Simulation summary

ordered Zr0.25Ti0.75Se2, sheet by PBEsol -> E_vac − E_F 5.34 eV
Ca2LaIr (Pnma), (100) surface, 7.5 Å film by HSE06 -> E_vac − E_F 2.60 eV
Pt (110) surface (I4/mmm, #139), 16.6 Å thick film by PBEsol -> E_vac − E_F 5.69 eV [experiment: Pt (Fm-3m): work function 5.84 eV (single crystal, (110) face, field emission)]
Ir-Rh-Al compound Ir3RhAl4 (I4/mmm, #139), (100) facet, 10.6 Å thick film by r2SCAN+SOC -> E_vac − E_F 5.07 eV
Co-Pd-Ni compound Co2Pd2Ni3 (Imm2, #44), (010) facet, 8.8 Å thick film by SOGGA -> E_vac − E_F 4.82 eV
Sc-Ta-Ru-Fe compound ScTaRuFe (F-43m, #216), (110) facet, 4.4 Å thick film by r²SCAN -> E_vac − E_F 4.02 eV
Ti-Nb-Mo-Co compound TiNbMoCo (Imm2, #44), (100) facet, 11.1 Å thick film by LDA -> E_vac − E_F 4.32 eV
Sr-Ca-Mg compound SrCa4Mg, (110) film, approximately 8 Å thick, indexed in the ordered unit cell, with La on the outermost Ca sites by r²SCAN -> E_vac − E_F 2.81 eV